DFT results

amorphous In-Ga-Zn oxide (In:Ga:Zn = 2:2:1), In atom (with a share of the trapped electrons; neighbours O at 2.15, 2.21, 2.23, 2.24 and 2.30 Å; nearest metal In at 2.90 Å; 4.12 Å from the defect) at interstitial H (charge -1; as a hydroxyl; nearest metals In at 2.6 Å, In at 2.6 Å, In at 2.7 Å, Ga at 2.8 Å and In at 2.8 Å) by HSE06 ΔSCF on r²SCAN geometries (remark: not checked against measurements; a learned potential made the glass; it may ionize in a larger cell; metals trap two of the electrons, and in HSE06 such forms are almost never as stable as charge +1; without the cell's charged background, about 0.2 eV higher per unit of positive charge) -> EB(In 3d) − ⟨EB(In 3d, defect-free film)⟩ -0.69 eV
Pt₅SiSb [P4/mmm], at the r2SCAN equilibrium geometry by LAK -> average Fermi velocity 5.28 ×10⁵ m/s
α-cristobalite SiO₂ (101) with silanol number αOH = 4.9 nm⁻² (single silanols), C atom (in C6H19GaN3; bonded to 3 H and N; C-N 1.48 Å; one of 2 alike) of reacted Ga(NMe2)3 (turned into C6H19GaN3 (with H from the slab, on O)), at a coverage of 0.61/nm² by r²SCAN+rVV10 (remark: other products may be lower) -> bond length d(C-H) 1.09 Å, vertical distance above the highest heavy atom of the adsorbate-free surface 1.3 Å
fluorinated wurtzite ZnO(10-10), with 11.9 F per nm², surface Zn atom (bonded to 2 O and 2 F, and to Cl of the adsorbate; 2.7 Å below the adsorbate-free surface's top heavy atom) beside reacted MoO2Cl2 (split into ClMoO2 (on F, O and Zn) and Cl (on Zn)), at a coverage of 0.75/nm² by r²SCAN+rVV10 (remark: the surface is metastable, as it has a lower form; other products may be lower) -> min. Zn-O bond distance 1.98 Å, d_max(Zn–O) 1.99 Å, min. Zn-F bond distance 2.01 Å, d_max(Zn–F) 2.02 Å, Zn(surface)-Cl(adsorbate) bond distance 2.40 Å
amorphous Ga-Zn oxide (Ga:Zn = 1:1), Zn atom (neighbours O at 1.92, 1.96, 2.00 and 2.16 Å; nearest metal Ga at 2.84 Å), defect-free, quenched sample 1 by HSE06 ΔSCF on r²SCAN geometries (remark: not checked against measurements; a learned potential made the glass) -> EB(Zn 2p) − ⟨EB(Zn 2p, defect-free film)⟩ 0.33 eV
[Bi(H₂O)₈]³⁺(aq) + C₂H₈N₂(aq) ⇌ [Bi(C₂H₈N₂)(H₂O)₅]³⁺(aq) + 3 H₂O, ligand, in any protonation state: ethylenediamine by ωB97M-V/C-PCM//B3LYP-D4 with no outer waters (remark: the same calculation in ωB97M-V/SMD missed its lab check) -> log stability constant (log₁₀ K) at 25 °C 16.3
anatase TiO2 with 2 Sr for Ti and 2 O vacancies in 8 formula units, lowest arrangement found, stress-free, space group P-1, the ideal anatase cell's axes a ≤ b by LDA (remark: the same calculation in PBEsol on the r2SCAN+rVV10 structure missed its lab check; the anatase cell is probably only metastable; the anatase cell is partly reconstructed) -> optical dielectric constant ε_opt (E ∥ a) 4.53, ε∞ (E ∥ b) 4.22, optical permittivity ε∞ along c 4.69
uncovered (110) face of molybdenum, surface Mo atom (bonded to 10 Mo, and to Cl of the adsorbate; level with the adsorbate-free surface's top heavy atom; one of 3 alike) beside adsorbed atomic Cl, at a coverage of 0.89/nm² by PBEsol ΔSCF on r²SCAN+rVV10 geometries -> Mo 3d5/2 binding energy (referenced to the Fermi level, calibrated to one measured line) 227.73 eV, Mo 3d5/2 BE shift from the substrate signal -0.16 eV
TaN (tantalum nitride) [P-6m2], WC-type structure, under a constant hydrostatic tension of 2 GPa by RPBE -> lattice constant a 2.971 Å, c 2.918 Å
Si(111), with one CH3 on each top Si atom, recoil ejection of CH3 from the surface, kick along the outward normal to the group CH3 as a whole, which has 1 C-Si bond to the surface and whose C lies 0.40 Å below the highest atom, 1.15 nm² cell at 0 K, one trajectory after a recoil of 3.687 eV by r²SCAN molecular dynamics -> attractive force drawing CH₃ back to the surface after 8.21 fs 2.70 eV/Å, attractive force drawing CH₃ back to the surface after 18.71 fs 2.06 eV/Å, attractive force drawing CH₃ back to the surface after 32.21 fs 0.90 eV/Å, attractive force drawing CH₃ back to the surface after 51.71 fs 0.42 eV/Å, attractive force drawing CH₃ back to the surface after 77.21 fs 0.21 eV/Å
dissociative electron capture by gaseous AlF₃ to give AlF₂⁻ and atomic fluorine by B2GP-PLYP-D3(BJ)//ωB97X-D3(BJ) (remark: not checked against measurements) -> Eth (thermochemical, 0 K) 4.70 eV
one He atom on free-standing graphene with a Stone-Wales defect by transition-state theory on r²SCAN+rVV10 (remark: not checked against measurements; rough, by a factor of ten or more; no tunnelling) -> log10 of the through-sheet barrier-crossing rate (s⁻¹ per pore, from the gas phase at 1 bar, 25 °C) -87.9, log10 of the pre-exponential term of the membrane-crossing rate in s⁻¹ per pore, from feed gas at 1 bar and 25 °C 4.2, log10 of the through-sheet barrier-crossing rate (s⁻¹ per pore, from the gas phase at 1 bar, 400 °C) -35.4, log10 of the pre-exponential term of the membrane-crossing rate in s⁻¹ per pore, from feed gas at 1 bar and 400 °C 5.4